[harmonic transition-state theory on optB88-vdW//rev-vdW-DF2] decomposition step of surface-bound cyclic C(CHCHO)CHCHCHCH to cyclic C(CHCH)CHCHCHCH plus adsorbed O on Rh(100) (remark: the same calculation in rev-vdW-DF2 missed its lab check on barriers): 200 °C forward rate constant, log10(k/s⁻¹) = -0.4, 300 °C forward rate constant, log10(k/s⁻¹) = 1.9, 400 °C forward rate constant, log10(k/s⁻¹) = 3.5, log10 of the reverse rate constant in s⁻¹ at 300 °C, per site at unit coverages = 1.3, log10 of the reaction probability per gas-surface collision at 300 °C = 0.0
[harmonic transition-state theory on RPBE//rev-vdW-DF2] surface reaction CH3OH(ads) → CH2OH(ads) + H(ads) on Ir(111) precovered with 1.9 ethylcyclopentadienyl groups per nm², 1.61 nm² of surface per periodic cell (remark: the reactant is unbound in this method, so this means little): 200 °C forward rate constant, log10(k/s⁻¹) = 4.2, 300 °C forward rate constant, log10(k/s⁻¹) = 5.5, 400 °C forward rate constant, log10(k/s⁻¹) = 6.5
[harmonic transition-state theory on optB88-vdW//rev-vdW-DF2] the reaction Ru(EtCp)* + O* → Ru* + cyclo[C(CH2CH3)(O)CHCHCHCH]* on Ru(10-15) (remark: the same calculation in rev-vdW-DF2 missed its lab check on barriers; an adsorbate's ring lies on the surface, and has nearly left its metal; the saddle is only one stage's, and another may be higher; the barrier may be far too high, as the path may not begin at the reactant's lowest pose; DFT didn't follow the whole path): log10 of the forward rate coefficient in s⁻¹ per surface site at 200 °C, for unit coverages of the reactants = -15.5, log10 of the forward rate coefficient in s⁻¹ per surface site at 300 °C, for unit coverages of the reactants = -10.5, log10 of the forward rate coefficient in s⁻¹ per surface site at 400 °C, for unit coverages of the reactants = -7.1